Task: estimate the DFT (r2SCAN) result for V_{O}^0 (next to 2 H) in kieserite-type H2NiSeO5 (36 atoms per supercell, pure elements as reference).
Answer: formation energy 4.2 eV

Q: What does r2SCAN+rVV10 give for V_{Ti}^0 (site 2 of 2) in Al2InNiIr2Ti3 (space group Amm2) (27 atoms per supercell, pure elements as reference)?
A: The formation energy is 3.4 eV.

Q: What does DFT (r2SCAN) give for V_{Sb}^0 (site 2 of 8) in ordered In0.125Ga0.625Al0.25Sb (space group P1) (32 atoms per supercell, pure elements as reference)?
A: The formation energy is 2.7 eV.

Q: What does MACE-MPA-0+D3(BJ) (machine-learned potential) give for a neutral P vacancy in InPO4 (space group I41/amd) (36-atom cell, from the pure elements)?
A: The formation energy is 12.0 eV.

Q: What does r2SCAN+rVV10 give for V_{Se}^0 (next to 4 Ca) in ZnCa2BaSe4 (space group Cmcm) (32 atoms per supercell, pure elements as reference)?
A: The formation energy is 5.0 eV.

Q: What does DFT (r2SCAN) give for V_{Ni}^0 in NiFe7 (space group R-3m) (32-atom cell, Fe-rich growth conditions) (remark: doubtful: it includes the strain energy of another functional's geometry)?
A: The formation energy is 2.1 eV.

Task: estimate the DFT (r2SCAN) result for Mn_{i}^0 in MnTiSc2Si2 (space group P-4m2) (24 atoms per supercell, pure elements as reference) (remark: doubtful).
Answer: formation energy 2.1 eV

Q: What does optB88-vdW give for a neutral In vacancy (site 1 of 2) in In2GaAl4P7 (space group Cm) (28-atom cell, from the pure elements) (remark: doubtful: it includes the strain energy of another functional's geometry)?
A: The formation energy is 3.7 eV.

Q: What does DFT (LDA) give for V_{Se}^0 (site 1 of 3) in Ga2In4Te3Se3 (space group P3m1) (36 atoms per supercell, pure elements as reference) (remark: doubtful: it includes the strain energy of another functional's geometry)?
A: The formation energy is 2.7 eV.

Task: estimate the hybrid DFT (HSE06) result for a neutral Ga vacancy (site 2 of 5) in InGa5PAs5 (space group Pm) (24-atom cell, from the pure elements) (remark: doubtful: it includes the strain energy of another functional's geometry).
Answer: formation energy 4.2 eV

Q: What does DFT (PBEsol) give for V_{Rb}^0 (6-fold site) in MnRb4Br6 (space group R-3c) (44 atoms per supercell, pure elements as reference)?
A: The formation energy is 3.3 eV.

Task: estimate the DFT (PBEsol) result for Pt_{Ni}^0 in Ni3Pt4 (space group R3) (28-atom cell, Pt-rich growth conditions).
Answer: formation energy 0.0 eV